Calculated properties

Compound & Symmetry & System & Functional & Remark & Isotropic ⁶⁹Ga hyperfine coupling a [MHz] & Axial ⁶⁹Ga hyperfine coupling b (A∥ = a + 2b) [MHz] \\
\hline
β-Ga2O3 & C2/m & Te on O's site, charge +1, spin 1/2, on the O site with 3 Ga at a mean 1.91 Å, about Cs symmetry, nucleus: Ga with 3 O at 1.82 to 1.83 Å and 1 Te at 2.51 Å, 2.51 Å from the atom with the most spin & PBEsol on HSE06 geometries & this charge is never the stable one; the isotropic part lacks core polarization & -24.1 & -0.45 \\
wurtzite GaN & P63mc & Ge on Ga's site next to Mn on Ga's site, charge +1, spin 2, about C1 symmetry, nucleus: Ga with 4 N at 1.94 to 1.97 Å, 3.18 Å from the atom with the most spin & r2SCAN on HSE06 geometries & the isotropic part lacks core polarization; in a test radical the isotropic part was over 25% off the all-electron value & 21.2 & 1.36 \\
zinc-blende gallium arsenide & - & $\mathrm{V_{As}}$-$\mathrm{Mg_{Ga}}$, charge +1, spin 1/2, about C3v symmetry, nucleus: Ga with 3 As at 2.42 to 2.43 Å, with the most spin, mean of 3 alike & DD-PBE0 on HSE06 geometries & this charge is never the stable one; not fully relaxed; the isotropic part lacks core polarization & 56.6 & 29.7 \\